First-principles data

Zn at the Σ17 (530)[001] symmetric tilt boundary in bcc Mo, one impurity atom per 0.87 nm² by RPBE (remark: only its sign in r2SCAN was checked against measurements) → free-surface minus interface segregation energy per solute atom (Rice-Wang, negative = embrittling), with the most stable site on either fracture surface -1.33 eV